First-principles data

1. tetragonal Sc<sub>4</sub>Ru<sub>3</sub>Pd (I4/mmm): r2SCAN density of states within about 0.4 eV of the Fermi level 0.534 states/eV per atom
2. tetragonal CoCu<sub>4</sub> (P4<sub>2</sub>/m), on the lattice of PdCu4: PBEsol density of states within about 0.4 eV of the Fermi level 0.770 states/eV per atom, spin polarisation near the Fermi level -57.75 %, largest spin moment on one atom 1.482 μB
3. Mo4Ru2NiAl9 (P4mm), on the lattice of Ti4Ru2NiAl9: r2SCAN density of states within about 0.4 eV of the Fermi level 0.785 states/eV per atom
4. GdCu2O4 (I41/a): vdW-DF-cx+U density of states within about 0.4 eV of the Fermi level 0.395 states/eV per atom, spin polarisation near the Fermi level 20.39 %, largest spin moment on one atom 6.861 μB
5. HfZr2TiN4 (C2): mBEEF density of states within about 0.4 eV of the Fermi level 0.356 states/eV per atom
6. hexagonal Ti<sub>2</sub>CuAl<sub>3</sub> (P6<sub>3</sub>/mmc), +3.6% shear strain between [11-20] and [0001]: r2SCAN density of states within about 0.4 eV of the Fermi level 0.530 states/eV per atom, spin polarisation near the Fermi level -31.93 %, largest spin moment on one atom 0.731 μB
7. trigonal Hf<sub>4</sub>WSe<sub>6</sub>Te<sub>4</sub> (P3m1): HSE03 density of states within about 0.4 eV of the Fermi level 0.219 states/eV per atom
8. Sc6Zn6SnPb2 (C2/m), at 3 GPa: r2SCAN density of states within about 0.4 eV of the Fermi level 0.674 states/eV per atom